Computed values

[HSE06] monoclinic ordered Mg0.25Cd0.25Hg0.5S [#6]: directionally averaged hole effective mass (harmonic mean) = 0.429 m_0, mixing energy relative to MgHgS2 and CdHgS2 in the Pmc21 structure = 2.551 meV/atom
[MACE-MPA-0 (machine-learned potential)] Mg2SeTe [I-42d], +2.4% biaxial strain in the (001) plane, other dimensions held: elastic strain energy = 9.328 meV/atom, ⟨σ_∥⟩ (tension positive) = 1.936 GPa
[PBEsol] rhombohedral AgSr2O2I [#166]: long-wavelength index of refraction (isotropic average) = 2.069, birefringence (n_e − n_o) = -0.017
[SevenNet-l3i5 (machine-learned potential)] monoclinic Tl2K2CsH5 [#12] (remark: doubtful: it relaxed to a cell whose proportions differ from the given one's by over 8%): formation enthalpy = 0.05 eV atom⁻¹